First-principles data

With PET-MAD, by classical dynamics, we obtain for ordered HfSb₀.₅As₀.₅ (No. 194) (temperature: 1800) an average linear CTE (300–1800 K, MD with a universal MLIP) of 11.1 10⁻⁶/K.